DFT results

ZrCaO3 (R3c); r²SCAN (remark: signs depend on the cell's orientation); piezoelectric coefficient d15 15.6 pC/N; piezoelectric coefficient d22 2.9 pC/N; piezoelectric coefficient d31 -2.8 pC/N; piezoelectric coefficient d33 11.9 pC/N
SnBa (Cmcm); HSE06 + spin-orbit coupling; Seebeck coefficient Sc of the undoped material at 300 K -2 μV/K; Seebeck coefficient Sc of the undoped material at 600 K -5 μV/K; Seebeck coefficient Sc of the undoped material at 900 K -15 μV/K
MnNiCa3O6 (R-3c), 300 K; r²SCAN+U; frequency below which phonons contribute 50% of κL in 100 nm grains 99 cm-1; frequency below which phonons contribute 90% of κL in 100 nm grains 271 cm-1
CrO2H (Pmn2_1); r²SCAN+U; one-dimensional rms displacement of Cr atoms at 0 K 0.035 Å; one-dimensional rms displacement of O atoms at 0 K 0.050 Å; one-dimensional rms displacement of H atoms at 0 K 0.113 Å
stumpflite (PtSb); PBEsol + spin-orbit coupling; energy below which phonons contribute half of the electrical resistivity at 77 K 6.9 meV
GaPtNb (F-43m); r²SCAN (remark: signs depend on the cell's orientation); clamped-ion electro-optic coefficient r41 -2.41 pm/V
CuGeAsSe (R3m); r²SCAN; zero-point volume expansion 0.45 % of volume; volume V at T = 300 K 21.95 Å³ per atom; crystal density (300 K) 5.49 g/cm3; bulk modulus K0 in the static approximation 70 GPa; bulk modulus K at T = 0 K 69 GPa; bulk modulus K at T = 300 K 67 GPa
Ba3InSe4Br (I4/mcm); r²SCAN and r²SCAN+rVV10; static dielectric constant ε0 16.9
ZrZnSr2S5 (Cmc2_1); r²SCAN; frequency of the highest polar LO mode 360 cm-1
CaZr4(PO4)6 (R-3), electrons; HSE06 + spin-orbit coupling (remark: The electrons are so heavy that they may hop rather than move in bands, which the calculation assumes); largest ratio of power factor to scattering time at 300 K 4.4 ×10¹⁰ W/(m K² s); largest ratio of power factor to scattering time at 600 K 4.1 ×10¹⁰ W/(m K² s); largest ratio of power factor to scattering time at 900 K 4.2 ×10¹⁰ W/(m K² s)
RuTaP (Pnma); r²SCAN; heat of formation -0.85 eV atom⁻¹
Al(OH)2Cl·2H2O (C2/c); r²SCAN and r²SCAN+rVV10; frequency of the highest polar LO mode 3758 cm-1